Calculated properties

- fluorinated wurtzite ZnO(0001), with 5.6 bridging F per nm², etch step *ZnF + HF(g) → *ZnF-F + H (on 1 O), where F is shared with Zn and Zn (HF splitting its H-F bond), at a site with one Zn that starts bonded to O at 1.93, O at 1.93, O at 1.94 and F at 2.07 Å, 1.08 nm² cell: HSE06-D3(BJ)//r2SCAN+rVV10 (remark: not checked against measurements; other bonds change too; the polar slab has an unscreened field) energy change for the same dissociation from isolated reactants to the lowest-energy product found, in any bonding arrangement -0.82 eV
- bare (10-10) surface of β-Si3N4, etch step HF(g) → F (on 1 Si) + H (on 1 N), with the surface's N-Si parted (HF splitting its H-F bond, starting over Si and N), simulation box with 1.32 nm² in-plane area: rev-vdW-DF2//r2SCAN+rVV10 (remark: not checked against measurements; other bonds change too) energy change for the same dissociation from isolated reactants to the lowest-energy product found, in any bonding arrangement -4.45 eV